{"compound": "trigonal tantalum disilicide", "space_group": "P3112, no. 151", "system": "point defect Be_Si, 1 of 18 replaced", "method": "r2SCAN+SOC", "ΔE_sub [eV]": 0.42}
{"compound": "triclinic Zn7Pt4Ca3", "space_group": "P-1, no. 2", "system": "point defect Mg_Zn (next to 3 Pt and 5 Zn), 1 of 14 replaced", "method": "GGA-PBEsol", "DOS near E_F (about ±0.4 eV) [states/eV per atom]": 0.387}
{"compound": "orthorhombic RhZnMgO4", "space_group": "Imma, no. 74", "system": "point defect Fe_Rh, 1 of 4 replaced", "method": "GGA-PBEsol", "DOS near E_F (about ±0.4 eV) [states/eV per atom]": 0.516, "spin polarization near E_F [%]": -31.60, "cell spin magnetic moment [μ_B]": 4.164, "largest atomic spin magnetic moment [μ_B]": 1.827}
{"compound": "tetragonal Pt2FeTi", "space_group": "I4/mmm, no. 139", "method": "PBEsol+DMFT", "largest screened d-shell local moment in the paramagnetic phase [μ_B]": 2.363, "highest instantaneous on-site magnetic moment of the d electrons [μ_B]": 2.639}